L12 MnNi3 [Pm-3m], -1% uniaxial strain along [110] by DFT-PBEsol → frequency of the lowest Γ-point optical mode (negative values denote imaginary frequencies) 222.1 1/cm
In2GaP2Sb [P3m1] by hybrid DFT (HSE06) → frequency of the lowest Γ-point optical mode (negative values denote imaginary frequencies) 40.08 1/cm
Pd-Zn compound Pd3Zn [No. 221], +1.5% biaxial strain parallel to (001), zero out-of-plane strain by PET-OMAD-S (machine-learned potential) → frequency of the lowest Γ-point optical mode (negative values denote imaginary frequencies) 126.0 1/cm
Be2HgZnSe4 (beryllium mercury zinc selenide) [No. 8] by SevenNet-l3i5 (machine-learned potential) → frequency of the lowest Γ-point optical mode (negative values denote imaginary frequencies) 31.55 1/cm
GaInS2Se [No. 36], -0.75% [010] uniaxial strain by rVV10 → frequency of the lowest Γ-point optical mode (negative values denote imaginary frequencies) 37.17 1/cm
Sc-Ir compound Sc2Ir [No. 139] by hybrid DFT (HSE06) → frequency of the lowest Γ-point optical mode (negative values denote imaginary frequencies) 146.3 1/cm
MgZnSSe [P4/mmm] by WC → frequency of the lowest Γ-point optical mode (negative values denote imaginary frequencies) -87.09 1/cm
ZnSnCl6 (zinc tin chloride) [No. 148] by SevenNet-l3i5 (machine-learned potential) → frequency of the lowest Γ-point optical mode (negative values denote imaginary frequencies) 42.65 1/cm